Calculated properties

Formula  Symmetry  Method  Result
Co2FeGa  P4/mmm, #123  r2SCAN meta-GGA  d_NN(Co–Fe) 2.45 angstrom; d_NN(Co–Ga) 2.50 angstrom
CaInBi  Pnma  r2SCAN+rVV10  d_NN(In–Bi) 2.96 angstrom; d_NN(Ca–In) 3.27 angstrom
Cl4CuHgRb  P2_1/m, #11  r2SCAN+rVV10  d_NN(Cu–Cl) 2.24 angstrom; d_NN(Hg–Cl) 2.43 angstrom; d_NN(Rb–Cl) 3.18 angstrom
C2SSc6  P-31m, #162  r2SCAN meta-GGA  d_NN(Sc–C) 2.29 angstrom; d_NN(Sc–S) 2.52 angstrom
BiCGaSc4  Cmcm, #63  r2SCAN meta-GGA  d_NN(Sc–C) 2.21 angstrom; d_NN(Sc–Ga) 2.97 angstrom; d_NN(Sc–Bi) 2.98 angstrom
C3H6Cl4CuN2O  P2_1/c, #14  r2SCAN+rVV10  d_NN(H–Cl) 2.17 angstrom; d_NN(Cu–Cl) 2.26 angstrom
Au2CaLa2  P4/mbm, #127  r2SCAN meta-GGA  d_NN(La–Au) 3.17 angstrom; d_NN(Ca–Au) 3.30 angstrom
LaMoN3  P4mm, #99  r2SCAN meta-GGA  d_NN(Mo–N) 1.76 angstrom; d_NN(La–N) 2.50 angstrom